Computed values

We ran rev-vdW-DF2 on the cyclo-CH₂CH₂CH₂CH₂CH₂CH₂CHCH adsorption structure on IrAl(110) with Al/Ir surface termination (remark: this method missed its lab check on binding energies) and found that its harmonic free energy of adsorption at 10 Pa (200 °C) is -0.19 eV, its harmonic free energy of adsorption at 10 Pa (300 °C) is 0.09 eV and its harmonic free energy of adsorption at 10 Pa (400 °C) is 0.37 eV.